1. aluminum orthoniobate (space group P21212), (100)-plane biaxial strain: +1%, cell clamped out of plane: DFT (LDA) theoretical smallest direct gap 2.560 eV
2. C9H3F2NO2S (space group C2/c): rVV10 formation energy -0.35 eV per atom
3. Co4Ni3Cu (space group P2/m), -2% uniaxial strain along [010]: DFT (PBEsol) theoretical band gap 0.00 eV
4. BaSr2Cu4 intermetallic (space group Immm), in the BaSr2Ag4 lattice: hybrid DFT (HSE06) density of states within about 0.2 eV of the Fermi level 0.417 states/eV per atom